Calculated properties

Formula	Case	Functional	Remark	Dissociation energy at 0 K [eV]
gas-phase dissociation MoCp(CO)2⁺ → Mo(CO)2⁺ + Cp	-	ωB97M-V//ωB97X-D3(BJ)	not checked against measurements; a ground state's spin is unsure	4.32
gas-phase dissociation Hf(OEt)3⁻ → Hf(OEt)2 + OEt⁻	-	ωB97M-V//ωB97X-D3(BJ)	not checked against measurements	3.50
gas-phase NH$_2$ elimination from TaO(NH$_2$)⁻ yielding TaO⁻	-	ωB97M-V//ωB97X-D3(BJ)	not checked against measurements	4.25
gas-phase dissociation WMe5⁺ → WMe4 + CH3⁺	-	ωB97M-V//ωB97X-D3(BJ)	not checked against measurements	4.84
the gas-phase dissociation SiN⁺ → Si + N⁺	parent molecule: silicon mononitride	ωB97M-V//ωB97X-D3(BJ)	not checked against measurements	9.36
gas-phase dissociation Hf(MeCp)2⁻ → Hf(MeCp)⁻ + MeCp	-	ωB97M-V//ωB97X-D3(BJ)	not checked against measurements; a ground state's spin is unsure; more diffuse functions might bind the anion more	4.34
bond cleavage in isolated Mo(CO)3(PF3)⁻ giving Mo(CO)2(PF3)⁻ + CO	-	ωB97M-V//ωB97X-D3(BJ)	not checked against measurements	1.91
the gas-phase dissociation InMe2(OPh)⁻ → InMe(OPh) + CH3⁻	-	ωB97M-V//ωB97X-D3(BJ)	not checked against measurements	3.59
gas-phase fragmentation of SeOCl⁺ to O⁺ and neutral SeCl	-	ωB97M-V//ωB97X-D3(BJ)	not checked against measurements	8.06
gas-phase fragmentation of POI$_2$⁺ to I⁺ and neutral POI	-	ωB97M-V//ωB97X-D3(BJ)	not checked against measurements	2.56
the gas-phase dissociation WOCl4(OH2)⁺ → WCl4(OH2)⁺ + O	-	ωB97M-V//ωB97X-D3(BJ)	not checked against measurements	3.59
gas-phase dissociation Ti(NCO)(OMe)3⁺ → Ti(NCO)(OMe)2⁺ + OCH3	-	ωB97M-V//ωB97X-D3(BJ)	not checked against measurements	1.87